Ba2CuO3 [Immm], neutral vacant copper site, Cu-rich
functional: DFT (r2SCAN)
ΔEf: 1.30 eV

Sc2CoIn (100) surface [P4/mmm], outermost layer a half layer of Sc, subsurface CoIn
functional: DFT (r2SCAN)
work function: 3.03 eV